Q: What does HSE06 on r²SCAN geometries give for an In atom (with a share of the trapped electrons; neighbours O at 2.16, 2.22, 2.24, 2.27 and 2.36 Å; nearest metal Ga at 2.76 Å; 4.39 Å from the defect) at interstitial H (charge -1; as a hydroxyl; nearest metals Zn at 2.3 Å, Zn at 2.5 Å, In at 2.6 Å, In at 2.6 Å and Ga at 3.0 Å) in amorphous InGaZnO4 (cooled at 3 K/ps) (remark: such values missed their lab check, which had only other elements; a learned potential made the glass; it may ionize in a larger cell; metals trap two of the electrons, and in HSE06 such forms are almost never as stable as charge +1)?
A: The QCC C_Q for In-115 is 143 MHz and the asymmetry parameter of the nuclear quadrupole interaction is 0.74.